First-principles data

Q: What does rigid-ion Morse (force field) give for SnSi2O6 (C2) ([100] axis strained uniaxially by +1%)?
A: The average volume per atom is 14.9 Å³/atom.